Calculated properties

At the PBEsol level, CaTl2I4 (C2/m) shows a min. Tl–1NN distance of 3.358 Å and a maximum first-shell Tl–neighbour separation r_max of 3.670 Å.